crystal; symmetry; case; theory; remark; result
ZrSiO4; I4_1/amd; Ir_Si center; HSE06; -; "shortest Ir–O separation, defect charge 0 1.85 Å; iridium displacement from the lattice site in the 0 charge state 0.01 Å; shortest Ir–O separation, defect charge -1 1.88 Å; iridium displacement from the lattice site in the -1 charge state 0.08 Å; shortest Ir–O separation, defect charge -2 1.95 Å; iridium displacement from the lattice site in the -2 charge state 0.83 Å"
rhombohedral TiBaO3; -; Ir_Ba center; DD-RSH-CAM; -; "shortest Ir–O separation, defect charge +7 1.88 Å; iridium displacement from the lattice site in the +7 charge state 0.99 Å; shortest Ir–O separation, defect charge +4 1.78 Å; iridium displacement from the lattice site in the +4 charge state 0.96 Å; shortest Ir–O separation, defect charge +3 1.86 Å; iridium displacement from the lattice site in the +3 charge state 1.04 Å"
C-type Dy2O3; -; Ir on Dy's site, on the 8a site with 6 O neighbours at a mean 2.28 Å; DD-RSH-CAM; this charge state isn't settled; "shortest Ir–O separation, defect charge +3 1.92 Å; iridium displacement from the lattice site in the +3 charge state 0.00 Å; shortest Ir–O separation, defect charge +2 1.97 Å; iridium displacement from the lattice site in the +2 charge state 0.00 Å; shortest Ir–O separation, defect charge +1 2.02 Å; iridium displacement from the lattice site in the +1 charge state 0.00 Å"
MgAl2O4 spinel; Fd-3m; Ir on Mg's site; HSE06; -; "shortest Ir–O separation, defect charge +3 1.83 Å; iridium displacement from the lattice site in the +3 charge state 0.09 Å; shortest Ir–O separation, defect charge +2 1.91 Å; iridium displacement from the lattice site in the +2 charge state 0.17 Å; shortest Ir–O separation, defect charge +1 1.94 Å; iridium displacement from the lattice site in the +1 charge state 0.17 Å"